Formula  Symmetry  System  Theory  Remark  Result  measured
Ti2Al3Si  Pm  -  r²SCAN  -  average volume per atom 15 Å³/atom  -
3C-carborundum  -  -  GGA-PBE  -  calculated bandgap energy 1.4 eV  band gap = 2.2 eV (3C, 298 K)
(10-10) CoMn surface  R-3m  3.5 Å film  GGA-PBE  doubtful  electron work function 4.1 eV  -
Ga2Al2Se3S  P3m1  substitutional Cl on the Se site (site 5 of 6), 1 in 18  PBE+D3(BJ)  doubtful: the moment doesn't fit the electron count, so bands are partly filled on this k-mesh  M_tot per cell 0.549 Bohr magnetons; largest single-site spin moment (m_max) 0.031 Bohr magnetons  -